Calculated properties

[r2SCAN meta-GGA] substitutional S on Co sites at the Σ11 (113)[11̄0] symmetric tilt grain boundary of fluorite-type CoSi₂, one solute atom per 0.94 nm² (remark: not checked against measurements; the host has moments that may be an artifact; the fracture surfaces are metastable): Rice-Wang ΔW_sep per solute, most favorable free-surface site on either side of the fracture (< 0 embrittling) = -2.12 eV, change in work of separation per unit area (solute at its most stable site on either fracture surface) = -0.36 J/m², ΔE_seg,surf vs substitutional site in bulk CoSi₂, most stable site on either fracture surface, negative if bound = -2.99 eV